Simulation summary

compound; symmetry; system; theory; specific surface energy [J m-2]
Ti₄C₂O; C2/m, No. 12; (001) surface, 13.9 Å thick; DFT-PBEsol; 2.40